r2SCAN predicts that TiOI in Pmmn, orthorhombic has a volume per atom of 22 Å³/atom.
r2SCAN predicts that Mn₃KO₆ in P2/m, monoclinic has a volume per atom of 13 Å³/atom.
r2SCAN+rVV10 gives AlNiKF₆ in C2/m, monoclinic a ρ of 3.27 g/cc, an energy relative to the most stable decomposition products of 39 meV per atom and a cohesive energy of the solid of 4.84 eV atom⁻¹.
r2SCAN+rVV10 predicts that CsAlC₂N₄ in I4/mcm, tetragonal has a ρ of 2.78 g/cc, an energy relative to the most stable decomposition products of -2 meV per atom and a cohesive energy of the solid of 5.52 eV atom⁻¹.
derived from G₀W₀@HSE06 gives SrLiAs in P6₃/mmc, hexagonal (start: HSE06) a G0W0 correction to the HSE06 band gap of 0.57 eV.
r2SCAN+D4 gives SbICl₂F₆ in P2/c, monoclinic a calculated E_g of 2.3 eV.
r2SCAN predicts that CrCoAs₂S₂ in P2₁, monoclinic has a max. atomic moment of 2.77 μB, a magnetic polarization J of 0.37 T and a FM stabilisation energy against the most favourable competing order of 7.9 meV per magnetic atom.
PBE gives Th₂N₂Te in P3̄m1, trigonal a ρ of 9.34 g/cc, an energy relative to the most stable decomposition products of 75 meV per atom and a cohesive energy of the solid of 6.84 eV atom⁻¹. As measured, Th2N2Te (U2N2Sb type, I4/mmm) has a density of 9.44 g/cm³ (X-ray density, X-ray diffraction).
PBE predicts that BaAsBr in Pnma, orthorhombic has a magnetic moment of 0.0 Bohr magnetons per atom.
r2SCAN gives dolomite-type SrSnB₂O₆ a ρ of 4.51 g/cc, an energy relative to the most stable decomposition products of -22 meV per atom and a cohesive energy of the solid of 6.07 eV atom⁻¹.
r2SCAN+rVV10 predicts that LaTlOSe in P2₁/m, monoclinic has a magnetic moment of 0.0 Bohr magnetons per atom.
r2SCAN predicts that LiRuWO6 in R3 has a ρ of 6.52 g/cc and a cohesive energy of the solid of 5.45 eV atom⁻¹.